Simulation summary

A Ti atom (bonded to 4 F, and to Ir of the surface) of intact adsorbed TiF4 on Ir(111) (clean surface) (coverage = 0.98/nm2) was studied in r2SCAN+rVV10, where its shortest bond length Ti-F equals 1.77 Å, its longest bond length Ti-F equals 1.97 Å, its bond length Ti-Ir (to the surface) equals 2.48 Å and its height above the adsorbate-free surface's top heavy atom equals 2.4 Å.